DFT results

We ran DFT-r2SCAN on Th2Tl2Au2Se5S (space group Amm2) and found that its onset of strong absorption (10 per μm) is 2.487 eV, its reflectance at 589 nm is 32.31 %, its refractive index at 589 nm is 3.626, its extinction coefficient at 589 nm is 0.163, its refractive index at 193 nm is 1.900 and its extinction coefficient at 193 nm is 1.736.
When K1 S1 Tl1 (space group Pnma) is calculated with DFT-r2SCAN, the onset of strong absorption (10 per μm) is 2.764 eV, the reflectance at 589 nm is 22.46 %, the refractive index at 589 nm is 2.799, the extinction coefficient at 589 nm is 0.085, the refractive index at 193 nm is 0.880 and the extinction coefficient at 193 nm is 1.304.
When Ag1 As1 Na2 S4 (space group Pmn2_1) is calculated with DFT-r2SCAN, the onset of strong absorption (10 per μm) is 2.408 eV, the refractive index at 589 nm is 2.602, the refractive index at 193 nm is 2.147 and the extinction coefficient at 193 nm is 0.759.
We ran DFT-HSE06 on Ag1 Ba2 Cu3 O4 (space group C2/m) and found that its onset of strong absorption (10 per μm) is 3.541 eV, its reflectance at 589 nm is 15.85 %, its refractive index at 589 nm is 2.323, its extinction coefficient at 589 nm is 0.000, its refractive index at 193 nm is 1.795 and its extinction coefficient at 193 nm is 1.083.
When Cu2 Ga2 S2 Se3 Zn1 (space group Cm) is calculated with rSCAN, the onset of strong absorption (10 per μm) is 2.209 eV, the reflectance at 589 nm is 26.64 %, the refractive index at 589 nm is 3.062, the extinction coefficient at 589 nm is 0.442, the refractive index at 193 nm is 2.427 and the extinction coefficient at 193 nm is 2.045.
When Lu1 N2 O1 Ta1 (space group Fmmm) is calculated with DFT-PBEsol, the onset of strong absorption (10 per μm) is 1.669 eV, the reflectance at 589 nm is 33.40 %, the refractive index at 589 nm is 3.578, the extinction coefficient at 589 nm is 0.731, the refractive index at 193 nm is 2.107 and the extinction coefficient at 193 nm is 1.527.
We ran MS-PBEl on Pt1 S8 Ti1 Zr2 (space group P2/m) and found that its onset of strong absorption (10 per μm) is 1.399 eV, its reflectance at 589 nm is 39.31 %, its refractive index at 589 nm is 4.047, its extinction coefficient at 589 nm is 1.097, its refractive index at 193 nm is 1.937 and its extinction coefficient at 193 nm is 1.684.
We ran DFT-HSE06 on Cd2GeSe4 (space group Fmm2) and found that its onset of strong absorption (10 per μm) is 3.170 eV, its reflectance at 589 nm is 20.74 %, its refractive index at 589 nm is 2.673, its extinction coefficient at 589 nm is 0.000, its refractive index at 193 nm is 1.982 and its extinction coefficient at 193 nm is 1.756.
When Se1 Sn1 Te1 (space group C2) is calculated with DFT-PBEsol, the onset of strong absorption (10 per μm) is 0.870 eV, the reflectance at 589 nm is 53.77 %, the refractive index at 589 nm is 2.739, the extinction coefficient at 589 nm is 3.117, the refractive index at 193 nm is 1.297 and the extinction coefficient at 193 nm is 1.903.
We ran DFT-r2SCAN on Ca1 F6 Ni2 (space group C2/m) and found that its onset of strong absorption (10 per μm) is 6.313 eV, its reflectance at 589 nm is 4.336 %, its refractive index at 589 nm is 1.526, its extinction coefficient at 589 nm is 0.000, its refractive index at 193 nm is 1.878 and its extinction coefficient at 193 nm is 0.212.
We ran RS-DDH on Al3 Ga1 Mg2 O8 (space group R3m) and found that its onset of strong absorption (10 per μm) is 7.688 eV, its reflectance at 589 nm is 5.858 %, its refractive index at 589 nm is 1.639, its extinction coefficient at 589 nm is 0.000, its refractive index at 193 nm is 1.802 and its extinction coefficient at 193 nm is 0.000.
We ran DFT-HSE06 on Fe3RuAl12 (space group Amm2) and found that its onset of strong absorption (10 per μm) is 1.511 eV, its reflectance at 589 nm is 44.47 %, its refractive index at 589 nm is 4.585, its extinction coefficient at 589 nm is 1.355, its refractive index at 193 nm is 1.571 and its extinction coefficient at 193 nm is 2.720.
When Ga2 Ge1 Mg1 N4 (space group Pmm2) is calculated with DFT-PBEsol, the onset of strong absorption (10 per μm) is 3.425 eV, the reflectance at 589 nm is 19.78 %, the refractive index at 589 nm is 2.592, the extinction coefficient at 589 nm is 0.152, the refractive index at 193 nm is 2.581 and the extinction coefficient at 193 nm is 1.488.
We ran M11 on Cs2RbNa15As6 (space group P31m) and found that its onset of strong absorption (10 per μm) is 4.755 eV, its reflectance at 589 nm is 11.14 %, its refractive index at 589 nm is 2.002, its extinction coefficient at 589 nm is 0.000, its refractive index at 193 nm is 2.642 and its extinction coefficient at 193 nm is 1.238.
We ran DFT-HSE06 on Ge1 Hf1 O8 Ti2 (space group Cmmm) and found that its onset of strong absorption (10 per μm) is 4.634 eV, its reflectance at 589 nm is 15.00 %, its refractive index at 589 nm is 2.264, its extinction coefficient at 589 nm is 0.000, its refractive index at 193 nm is 1.967 and its extinction coefficient at 193 nm is 0.873.
We ran PBEsol0 on Hf2 Pt1 S8 Ti1 (space group P2/m) and found that its onset of strong absorption (10 per μm) is 2.413 eV, its reflectance at 589 nm is 30.08 %, its refractive index at 589 nm is 3.429, its extinction coefficient at 589 nm is 0.006, its refractive index at 193 nm is 1.899 and its extinction coefficient at 193 nm is 1.272.
When As2 Ba1 O8 Ti1 (space group P-3) is calculated with DFT-PBEsol, the onset of strong absorption (10 per μm) is 3.362 eV, the reflectance at 589 nm is 14.28 %, the refractive index at 589 nm is 2.215, the extinction coefficient at 589 nm is 0.000, the refractive index at 193 nm is 1.779 and the extinction coefficient at 193 nm is 0.951.
When Al1 Li1 Se4 Sn1 (space group Imma) is calculated with DFT-r2SCAN, the onset of strong absorption (10 per μm) is 2.785 eV, the reflectance at 589 nm is 24.47 %, the refractive index at 589 nm is 2.933, the extinction coefficient at 589 nm is 0.253, the refractive index at 193 nm is 1.987 and the extinction coefficient at 193 nm is 2.425.
We ran DFT-HSE06 on Ag2CdSnTeS2Se (space group Cm) and found that its onset of strong absorption (10 per μm) is 2.523 eV, its reflectance at 589 nm is 21.04 %, its refractive index at 589 nm is 2.654, its extinction coefficient at 589 nm is 0.304, its refractive index at 193 nm is 2.355 and its extinction coefficient at 193 nm is 1.528.
We ran DFT-HSE06 on La1 Lu1 N4 O2 Ta2 (space group Fmm2) and found that its onset of strong absorption (10 per μm) is 2.759 eV, its reflectance at 589 nm is 25.31 %, its refractive index at 589 nm is 3.025, its extinction coefficient at 589 nm is 0.001, its refractive index at 193 nm is 2.202 and its extinction coefficient at 193 nm is 1.468.
We ran DFT-r2SCAN on Pb2 Se1 Te1 (space group I4_1/amd) and found that its onset of strong absorption (10 per μm) is 1.594 eV, its reflectance at 589 nm is 59.74 %, its refractive index at 589 nm is 6.688, its extinction coefficient at 589 nm is 2.708, its refractive index at 193 nm is 1.073 and its extinction coefficient at 193 nm is 1.181.
When Ag2 Ga1 In1 S6 Zn2 (space group P1) is calculated with DFT-HSE06, the onset of strong absorption (10 per μm) is 3.592 eV, the reflectance at 589 nm is 19.40 %, the refractive index at 589 nm is 2.570, the extinction coefficient at 589 nm is 0.102, the refractive index at 193 nm is 2.560 and the extinction coefficient at 193 nm is 1.320.
When Nb1 O4 Sc1 (space group Pnc2) is calculated with DFT-r2SCAN, the onset of strong absorption (10 per μm) is 4.174 eV, the reflectance at 589 nm is 16.47 %, the refractive index at 589 nm is 2.366, the extinction coefficient at 589 nm is 0.000, the refractive index at 193 nm is 2.232 and the extinction coefficient at 193 nm is 1.572.
When Cd1 O6 Sn2 Zn1 (space group R32) is calculated with DFT-HSE06, the onset of strong absorption (10 per μm) is 4.428 eV, the reflectance at 589 nm is 10.53 %, the refractive index at 589 nm is 1.960, the extinction coefficient at 589 nm is 0.000, the refractive index at 193 nm is 2.138 and the extinction coefficient at 193 nm is 0.341.